{"compound": "w-Zn0.67Mg0.33O(0001) capacitor (Cu(111) electrodes, shorted, V = 0)", "system": "8 cation monolayers, chemically ordered with zigzag rows of the minor cation, single-domain state, abrupt contacts to fcc Cu strained onto the film", "method": "LDA on r2SCAN+rVV10 geometries", "remark": "the same calculation in HSE06 missed its lab check; a band edge is near the Fermi level in r2SCAN+rVV10, so carriers may spill into the film", "electron SBH at the interface on the tail side of the polarization vector [eV]": -0.06, "φ_Bn at the interface where P points from the film into the electrode [eV]": 0.21, "p-type Schottky barrier with polarisation pointing away from the interface [eV]": 1.71, "depth of the valence-band maximum below the electrode Fermi level (P toward the interface) [eV]": 1.45}
{"compound": "aqueous-phase reaction of OH⁻ and N(CH3)4⁺ with the silicon cluster model SiH(SiH3)(OH)-SiH3 that breaks the Si–Si bond", "system": "associative route in 1 M pre-associated etchant with 3 extra explicit solvent waters", "method": "ωB97M-V/SMD//B3LYP-D4", "remark": "this method missed its lab check", "ΔG_RC relative to isolated reactants (T = 25 °C) [kJ/mol]": -21.3, "ΔG_TS1 referenced to the separate reactants (Si–O bond making and H transfer, T = 25 °C) [kJ/mol]": 31.6, "G_rel of the 1st intermediate (adduct, T = 25 °C, referenced to separated reactants) [kJ/mol]": 4.8, "free energy of the Si–Si cleavage transition state TS2 at 25 °C relative to the reactants at infinite separation [kJ/mol]": 6.8, "Gibbs energy of the 2nd intermediate with respect to the infinitely separated reactants at 25 °C (bond ruptured, new group attached to the centre) [kJ/mol]": -16.1, "ΔG(separated reactants → H-transfer TS3) at 25 °C [kJ/mol]": -13.4}
{"compound": "Ga-Zn-O in the amorphous phase (Ga:Zn at. ratio 1:5)", "system": "H atom (of a hydroxyl; nearest O at 0.974 and 2.10 Å; its O has Zn at 2.16 Å (which has 4 O), Zn at 2.19 Å (4 O), Zn at 2.19 Å (4 O)) at interstitial H (charge -1; as a hydroxyl; nearest metals Zn at 2.3 Å, Zn at 2.5 Å, Zn at 2.8 Å, Zn at 3.0 Å and Zn at 3.4 Å)", "method": "HSE06 on r2SCAN geometries", "remark": "such values missed their lab check, which had only other elements; a learned potential made the glass; metals trap two of the electrons, and in HSE06 such forms are almost never as stable as charge +1; includes a lasting rearrangement of the glass", "C_Q (e²qQ/h) of ²H [MHz]": 0.280, "electric field gradient asymmetry parameter": 0.03}
{"compound": "monoclinic HfO2", "system": "Y_Hf-Ta_Hf, ground-state structure at each charge state q", "method": "r2SCAN meta-GGA", "remark": "the supercell may bias an open shell's anisotropy; not checked against measurements", "linear strain dependence of the formation energy under in-plane biaxial tension on (001), defect charge -1, Fermi level pinned at the valence band edge [meV/%]": -115, "first derivative of the defect formation energy with respect to tensile strain, [100] uniaxial stress, q = -1, Fermi level pinned at the top of the valence band [meV/%]": -76}
{"compound": "non-crystalline In–Ga–Zn oxide with [In]:[Ga]:[Zn] = 5:1:6", "system": "In atom (bonded to 6 O at 2.10 to 2.25 Å), defect-free quenched configuration #6", "method": "r2SCAN meta-GGA", "remark": "such values missed their lab check, which had only other elements; a learned potential made the glass; the sign means little, as η is near 1", "indium-115 quadrupolar coupling C_Q [MHz]": -138, "electric field gradient asymmetry parameter": 1}
{"compound": "the reaction MoI4* + SiI3* → MoI3* + SiI4* on Si-terminated hexagonal MoSi2(10-11)", "method": "rev-vdW-DF2", "remark": "the surface itself rearranges", "Mo-I separation at the saddle point for the dissociating bond [Å]": 3.42, "TS I···Si distance (bond formation) [Å]": 2.81, "transition-state imaginary-mode wavenumber with immobile slab atoms, sign dropped [cm^-1]": 51, "net QTAIM charge on the adsorbate in the transition state [e]": -0.79, "ZPE(TS) − ZPE(reactant state) [eV]": -0.01}
{"compound": "bare MgO(100)", "system": "band of the C-H stretch of CH3 bonded to N (the highest in wavenumber of 3 such; 2 modes per cell) at the reacting site after the step SiMe3(NMe2) → SiMe3* + NMe2*, cell area 1.4 nm²", "method": "HSE06-D3(BJ)", "remark": "not checked against measurements; the product may have lower forms", "I_IR per cell (E ⊥ surface) [km/mol]": 5.5}
{"compound": "H-covered Ge(111) with one adatom bound to each topmost Ge", "system": "etch step (*Ge)GeF3 → *GeF + GeF2(g) (GeF2 leaving), 1.25 nm² surface cell", "method": "transition-state theory on HSE06-D3(BJ)//r2SCAN+rVV10", "remark": "r2SCAN+rVV10 missed its lab check on barriers; the products lie above the transition state", "log10 of the first-order rate constant (s⁻¹) for crossing the reaction barrier at 25 °C": -7.9, "log10 of the first-order rate constant (s⁻¹) for crossing the reaction barrier at 250 °C": 1.1, "log10 of the first-order rate constant (s⁻¹) for crossing the reaction barrier at 600 °C": 5.9}
{"compound": "reaction Al(EtCp)Cl2* → AlCl2* + (EtCp)* on Al-terminated Ni2Al3(10-11)", "method": "harmonic transition-state theory on optB88-vdW//rev-vdW-DF2", "remark": "the same calculation in rev-vdW-DF2 missed its lab check on barriers", "log10 k_fwd (s⁻¹) at 200 °C": 6.8, "log10 k_fwd (s⁻¹) at 300 °C": 7.7, "log10 k_fwd (s⁻¹) at 400 °C": 8.3, "log10 of the reverse rate constant in s⁻¹ at 300 °C, per site at unit coverages": 5.5, "log10 γ at 300 °C, γ = reaction probability per gas-surface collision": 0.0}
{"compound": "near-interface Si dangling bond (N3 backbonds) + NH2, Si3N4 on polar Al0.25Ga0.75N", "system": "a-Si3N4/Al0.25Ga0.75N(000-1) N-face, interface 2, 1.0 Å into the a-Si3N4", "method": "HSE06 hybrid DFT", "remark": "one site in one model; the site was built around H, so may be tight; a lower structure may be missing; not checked against measurements", "binding energy (positive if bound) relative to a free NH2 radical, charge 0 before and after [eV]": 4.24, "binding energy of NH2 (positive for bound) referenced to the free NH2 radical, E_F at the valence-band maximum of Al0.25Ga0.75N [eV]": 1.01, "NH2 binding energy vs. the free radical, positive when bound, E_F at Al0.25Ga0.75N mid-gap [eV]": 2.87, "energy released on binding a free NH2 radical, E_F at the CBM of Al0.25Ga0.75N [eV]": 3.96}
{"compound": "gaseous Ru(EtCp)Et(CO)", "system": "name: carbonyl(ethyl)(ethylcyclopentadienyl)ruthenium", "method": "G0W0@ωB97X-D3(BJ)//ωB97X-D3(BJ)", "remark": "not checked against measurements", "negative of the energy of occupied level 7 relative to vacuum, counted from the highest, degenerate levels grouped [eV]": 12.4, "negative of the energy of occupied level 8 relative to vacuum, counted from the highest, degenerate levels grouped [eV]": 12.5, "negative of the energy of occupied level 9 relative to vacuum, counted from the highest, degenerate levels grouped [eV]": 12.6, "negative of the energy of occupied level 10 relative to vacuum, counted from the highest, degenerate levels grouped [eV]": 13.1, "negative of the energy of occupied level 11 relative to vacuum, counted from the highest, degenerate levels grouped [eV]": 13.4, "negative of the energy of occupied level 12 relative to vacuum, counted from the highest, degenerate levels grouped [eV]": 13.9}
{"compound": "2H-AlN", "system": "H_i-Zr_Al, charge -1, spin 1/2, about Cs symmetry, nucleus: Zr with 1 H at 1.85 Å and 5 N at 2.09 to 2.81 Å, part of the defect and with the most spin", "method": "HSE06 hybrid DFT", "remark": "hardly checked against measurements for such a metal; much of the isotropic part may be the PAW potential's error; the isotropic part is numerically unsure by about 3 MHz; the orbital term is left out, and may be large; the isotropic part lacks core polarization", "⁹¹Zr isotropic hyperfine coupling constant [MHz]": 68.6}